DFT results

Ru_2 adsorbed on Si(100)-(2×1) with every dimer terminated as OH–Si–Si–H and all OH ends on the same side of the row (lowest-energy isomer located, incl. any surface reaction) was studied in rev-vdW-DF2 (remark: the same calculation in r2SCAN+rVV10 missed its lab check; may include a change of the surface itself; an atom lies within the surface; the lowest form lies wholly beneath the top layer; it reacts with the surface, and a lower structure may well be missing), where its binding energy per atom against isolated adatoms (positive if bound) equals 0.38 eV, its energy per atom relative to the bulk metal equals 0.61 eV and its binding energy per atom against free atoms (positive if bound) equals 6.55 eV. atomic P adsorbed on Al-terminated NiAl(100) was studied in rev-vdW-DF2, where its net Bader charge on the adsorbate equals -1.80 e, its work function change on adsorption (one adsorbate per 1.0 nm²) equals 0.13 eV and its highest harmonic wavenumber of the adsorbate equals 233 cm-1. An In atom (bonded to 6 O at 2.14 to 2.26 Å) in amorphous In-Zn oxide (In:Zn = 2:1) (defect-free, quenched sample 4) was studied in LAK on r2SCAN geometries (remark: such values missed their lab check, which had only other elements; a learned potential made the glass), where its quadrupole coupling C_Q of ¹¹⁵In equals 113 MHz. Within r2SCAN, nitrogen on the oxygen site with added hydrogen near the interface of a-Al2O3 on a-In3GaZn2O8 (d_int = 2.4 Å (in a-In3GaZn2O8, from interface #1)) (remark: one site in one model; the glass itself may hold the carrier; the passivant doesn't stay bonded at the defect; includes a wider rearrangement of the stack; its depth differs with its charge; the same calculation in HSE06 missed its lab check) is found to have a transition level above valence band of amorphous In3GaZn2O8 (+6/+5) of 0.23 eV and a transition level above valence band of amorphous In3GaZn2O8 (+5/0) of 0.62 eV. Within rev-vdW-DF2//r2SCAN+rVV10, the etch step CF4(g) → CF3 (near the surface, with no covalent bond to it) + F (on 1 Ga) (CF4 breaking its C-F bond) on GaP (110) surface, no adsorbates (A = 1.25 nm² per surface cell) (remark: not checked against measurements) is found to have an adsorption energy before reaction (negative if bound) of -0.16 eV and an energy of the same dissociation (from the separated reactants to its lowest product found, which may be bonded otherwise than in the equation) of -0.64 eV. Within r2SCAN+rVV10 on rev-vdW-DF2 geometries, an ordered monolayer of the amine C12H27N (R-NH2 → RNH2*, R = dodecyl) on clean Ti(0001) (coverage 5.39 molecules nm⁻², 2 per surface cell) (remark: not checked against measurements; r2SCAN+rVV10's magnetism here may be an artefact; without spin, though the layer may be magnetic) is found to have a reaction energy per molecule (from the uncoated surface and the gas, negative if favourable) of -2.01 eV. The etch step (*O)SiF3 + CF3(g) → *O• + SiF3(CF3)(g) (CF3• breaking the last Si-O back bond, from the Si side; once the site has reacted with 2 HF) on amorphous SiO2 with 4.1 F/nm² (starting geometry around one Si atom: Si-F bonds of 1.56, 1.57 and 1.57 Å, Si-O bond of 1.60 Å, in a cell of 1.45 nm²) was studied in HSE06-D3(BJ)//r2SCAN+rVV10 with a ωB97M-V cluster correction (remark: r2SCAN+rVV10 missed its lab check on barriers; a lower path may exist; one patch of a glass that a learned potential made; one site of one small amorphous model; semilocal DFT tends to lower or remove radicals' barriers; the surface is metastable, as it has a lower form), where its activation barrier (from the adsorbed state) equals 3.42 eV and its transition-state energy (relative to the separated reactants) equals 3.28 eV. Within ωB97M-V//ωB97X-D3(BJ), the gas-phase silylation reaction SnCl4 + Si2Cl6 → Sn(SiCl3)Cl3 + SiCl4 (remark: not checked against measurements) is found to have an activation enthalpy at 298 K (from separated reactants, singlet path) of 259.0 kJ/mol. The band of the rock of CH3 bonded to Si (mixed with the bend of OH bonded to two Al; the 2nd highest in wavenumber of 3 such; 2 modes per cell) at the reacting site after the step O-H* + O-SiMe2(NMe2)* → (O)2SiMe2* + HNMe2 (earlier: SiMe2(NMe2)2 binds at O-H and loses NMe2 as HNMe2) on hydroxylated α-Al2O3(0001) (15.3 bridging OH/nm²) (A_cell = 1.4 nm²) was studied in rev-vdW-DF2 (remark: not checked against measurements; the product may have lower forms), where its infrared intensity (per cell, field normal to the surface) equals 9.1 km/mol. Within r2SCAN, Ta migration by the vacancy mechanism in IrO2 (P42/mnm) (on Ir's site, paired with a vacancy of Ir) (remark: not checked against measurements; a lower path may be missing; activation energies built on it missed their lab check) is found to have a migration barrier (along [001]) of 5.59 eV, a upper bound on the migration barrier (in all three dimensions) of 5.74 eV and a top of the highest hop in which the guest moves (above the lowest guest-vacancy pair) of 3.56 eV. An ordered monolayer of the carboxylic acid C7H6O2 (R-COOH → RCOO* + H*, R = phenyl, H* on a surface anion) on bare Ga2O3(010) in its β phase (coverage 4.37 molecules nm⁻², 3 per surface cell) was studied in BEEF-vdW on rev-vdW-DF2 geometries (remark: this kind of calculation missed its lab check; such changes were mostly too negative), where its change in work function on coating (the step in the vacuum level, with no band bending) equals -2.09 eV. nitrogen on the oxygen site with added hydrogen near the interface of a-Al2O3 on a-InGaZnO4 (d_int = 0.6 Å (in a-InGaZnO4, from interface #2)) was studied in HISS (remark: one site in one model; a metastable level in HSE06; the passivant doesn't stay bonded at the defect; the same calculation in HSE06 missed its lab check), where its transition level above valence band of amorphous InGaZnO4 (+2/+1) equals 2.48 eV and its transition level above valence band of amorphous InGaZnO4 (+1/0) equals 1.44 eV. Within r2SCAN, C on O's site next to W on In's site in bixbyite In2O3 (Ia-3) (charge +3, on the In site with 6 O at 2.13 to 2.23 Å, atom: W with 1 C at 1.90 Å and 5 O at 1.95 to 2.04 Å, part of the defect) is found to have a Bader charge of W (ground state) of 2.60 e. the reaction [CH3][N]1[Si]2[N]([CH3])[C]12[CH3]* → cyclo[C(CH3)(NCH3)N(CH3)Si]* on Ni(111) was studied in harmonic transition-state theory on optB88-vdW//rev-vdW-DF2 (remark: the same calculation in rev-vdW-DF2 missed its lab check on barriers; further bonds break past the saddle), where its log10 of the forward rate constant in s⁻¹ (200 °C) equals 2.3, its log10 of the forward rate constant in s⁻¹ (300 °C) equals 3.7 and its log10 of the forward rate constant in s⁻¹ (400 °C) equals 4.7. Within HISS, a Co-on-Ti substitution (Co_Ti) in tetragonal strontium titanate (I4/mcm, No. 140) (net magnetization 3 μB (q = 0), 4 μB (q = -1), metastable geometry for q = 0) (remark: depends on the cell's size; may include a distortion of the host itself; from an extrapolated curve; such values missed their lab check) is found to have a relaxation energy (charge 0, from the geometry of charge -1) of 1.27 eV and a Huang Rhys factor (charge 0, from the geometry of charge -1) of 32. An N atom (in C6H18N3Zr; bonded to 2 C and Zr, and to Zn of the surface; one of 2 alike) of the adsorbed product of the step Zr(NMe2)4 → Zr(NMe2)3* + NMe2* on bare wurtzite ZnO(10-10) surface (adsorbate coverage of 0.75 per nm²) was studied in PBEsol ΔSCF on r2SCAN+rVV10 geometries (remark: not checked against measurements; the product may have lower forms), where its core-level N 1s binding-energy shift (relative to N bonded to 2 C and Zr in gaseous Zr(NMe2)4) equals 0.85 eV. Within HSE06, Al on Si's site in ZrSiO4 (I41/amd) (charge 0, spin 1/2, about Cs symmetry, nucleus: Si with 4 O at 1.62 to 1.64 Å, 3.98 Å from the atom with the most spin) (remark: a lower, rearranged state exists) is found to have a net spin on the atom (in its Voronoi cell) of 0.000 electrons. An O atom (bonded to 3 In and 1 Ga at 1.89 to 2.35 Å) in a-InGaZnO (In:Ga:Zn = 2:1:2) (quenched sample no. 5, free of defects) was studied in r2SCAN with semicore states (remark: such values missed their lab check; a learned potential made the glass), where its quadrupole coupling C_Q of ¹⁷O equals 2.95 MHz. Within r2SCAN+rVV10, a 6-atom Pd cluster on bare rutile TiO2(110) (lowest form found, unreacted with the surface) (remark: this method missed its lab check; depends on the slab's thickness) is found to have a binding energy per atom against isolated adatoms (positive if bound) of 0.99 eV, an energy to detach one atom as an isolated adatom of 0.75 eV, a binding energy per atom against free atoms (positive if bound) of 2.99 eV, an energy to split into adsorbed clusters of 4 and 2 atoms of 1.79 eV and an energy to split into adsorbed clusters of 3 and 3 atoms of 1.94 eV. Within HSE06, an Au-on-Hf substitution (Au_Hf) in baddeleyite-type hafnium oxide (relaxed off-site Au, interstitial–vacancy-like configuration, defect charge -3) is found to have a distance from Au to O (the 7th nearest O among the neighbors of Au and of its starting site) of 3.49 Å and a stretching force constant between Au and O (the 7th nearest O among the neighbors of Au and of its starting site) of -0.2 eV/Å². CH2(ads) → CH(ads) + H(ads) on the Ir(100) surface was studied in harmonic transition-state theory on optB88-vdW//rev-vdW-DF2 (remark: the same calculation in rev-vdW-DF2 missed its lab check on barriers), where its log10 of the forward rate constant in s⁻¹ (200 °C) equals 10.4, its log10 of the forward rate constant in s⁻¹ (300 °C) equals 10.9, its log10 of the forward rate constant in s⁻¹ (400 °C) equals 11.3 and its log10 of the backward rate constant in s⁻¹ (300 °C, per site at unit coverages) equals 3.9. Within ωB97X-D3(BJ), the transition state of the gas-phase protolysis WF6 + PH3 → W(PH2)F5 + HF (singlet path) is found to have a W-F distance (breaking bond) of 2.17 Å, a W-F Mayer bond order (breaking bond) of 0.48, a H-P distance (breaking bond) of 1.64 Å, a H-P Mayer bond order (breaking bond) of 0.56, a W-P distance (forming bond) of 2.55 Å and a W-P Mayer bond order (forming bond) of 0.86. Within PBEsol + Landauer transport, Cu at the Σ19 (331)[1-10] symmetric tilt grain boundary in fcc Al (interstitial, 1.15 solute atoms per nm²) (remark: the same calculation in r2SCAN missed its lab check on pure metals' clean boundaries; may not be converged) is found to have a specific resistance added to the clean boundary's of 0.020 fΩ m², a specific resistance of 0.358 fΩ m², a mean electron reflection probability of 34.3 % and a Landauer conductance per area of 0.9570 ×10¹⁵ S/m². a V_O–H pair near the orthorhombic Hf0.5Zr0.5O2(100)/amorphous Al2O3 heterointerface (d_int = 0.7 Å (in a-Al2O3, from interface #1)) was studied in HSE06 (remark: one site in one model; a lower structure may be missing; the passivant doesn't stay bonded at the defect; not checked against measurements), where its binding energy (positive if bound) relative to a free H atom (charge +2 before and after) equals 0.77 eV. An O atom (bonded to 2 In and 1 Ga; to 3 In and 1 Ga without the defect; 3.10 Å from the defect) at interstitial H (charge -1; as H on metal; nearest metals In at 1.8 Å, In at 2.1 Å, In at 2.8 Å, Ga at 3.1 Å and In at 3.2 Å) in amorphous In-Ga-Zn oxide (In:Ga:Zn = 2:1:1) was studied in HSE06 on r2SCAN geometries (remark: such values missed their lab check; a learned potential made the glass; usually not the lowest form at this charge), where its quadrupole coupling C_Q of ¹⁷O equals -4.42 MHz. Within HISS, a Ga dangling bond (backed by three As) after Cl addition, near the HfO2/GaAs(110) interface (interface 2: lower (110) face of GaAs abutting HfO2, 0.9 Å into GaAs) (remark: one site in one model; the site was built around H, so may be tight; a lower structure may be missing; the passivant also bonds to other atoms; not checked against measurements) is found to have a binding energy (positive if bound) relative to a free Cl atom (charge 0 before and after) of 3.74 eV, a binding energy (positive if bound) relative to a free Cl atom (Fermi level at the VBM of GaAs) of 2.42 eV, a binding energy (positive if bound) relative to a free Cl atom (Fermi level at mid-gap of GaAs) of 3.23 eV and a binding energy (positive if bound) relative to a free Cl atom (Fermi level at the CBM of GaAs) of 3.53 eV. Within PBEsol, Fe at an interstitial site (Fe_i) in zircon-type hafnium silicate (minimum-energy geometry along the jump path) (remark: not checked against measurements) is found to have a relaxation volume (charge +3, Fermi level at the valence band top) of 11.3 Å³ and a relaxation volume (charge +3, Fermi level at the conduction band bottom) of 22.3 Å³. Within DD-r2SCAN, the Si–vacancy complex (Si_Al–v_As) in aluminum arsenide (minimum-energy configuration at every charge state) (remark: not checked against measurements) is found to have a lowest principal value of the elastic dipole (positive if it expands the crystal) (charge 0) of -17.0 eV, a middle principal value of the elastic dipole (positive if it expands the crystal) (charge 0) of -17.0 eV and a highest principal value of the elastic dipole (positive if it expands the crystal) (charge 0) of 1.0 eV. Within LC-ωPBE-D3(BJ)/SMD//B3LYP-D4 with no outer waters, the reaction [Cr(C3H2O4)(H2O)4]⁺ + C3H2O4²⁻ ⇌ [Cr(C3H2O4)2(H2O)2]⁻ + 2 H2O in aqueous solution (ligand, in any protonation state: malonate) (remark: the same calculation in ωB97M-V/SMD missed its lab check; the method's mean absolute error on like measurements is 10.4 log units) is found to have a log10 of the binding constant at 25 °C of 20.8. Within HSE06, a N-vacancy complex (N_Ge–v_Ge) in germanium (at the measured lattice, charge 0, spin 1/2, about Cs symmetry, nucleus: Ge with 3 Ge at 2.47 to 2.55 Å, 3.53 Å from the atom with the most spin, mean of 2 alike) (remark: probably depends on the cell's size; sensitive to the k-mesh; the isotropic part lacks core polarization) is found to have a principal ⁷³Ge hyperfine value (smallest in size) of -31.4 MHz, a principal ⁷³Ge hyperfine value (middle in size) of -32.4 MHz and a principal ⁷³Ge hyperfine value (largest in size) of -37.2 MHz. Within r2SCAN, a vanadium-on-Pt substitution in platinum dialuminide (Fm-3m, No. 225) (remark: not checked against measurements) is found to have a solution energy (against bulk V and bulk Pt) of 4.51 eV. Within optB88-vdW//rev-vdW-DF2, the reaction CH3CH2I* → CH2CH2I* + H* on Mo(110) precovered with 8.9 Cl per nm² (1.12 nm² cell) (remark: the same calculation in rev-vdW-DF2 missed its lab check on clean surfaces' barriers; the barrier may be too high, as the path starts above the reactants' lowest state; the layer rearranges into a higher form than its reference, and a lower one may exist) is found to have an activation barrier from the adsorbed reactant of 1.87 eV and an energy of the transition state relative to the gas-phase reactant of 1.43 eV.